## O₃ on clean Pd(111), coverage 0.95 per nm², intact
rev-vdW-DF2 results
remark: at best metastable, as a reacted form is lower in r2SCAN+rVV10
shortest interfacial O-Pd bond, adsorbate O to substrate Pd: 2.02 Å